Simulation summary

DFT (r2SCAN) predicts that As substituting for S in CrAg3S4 [I-42m] (1 in 16) (remark: doubtful: it includes the strain energy of another functional's geometry) has a substitution energy E_sub of 1.43 eV.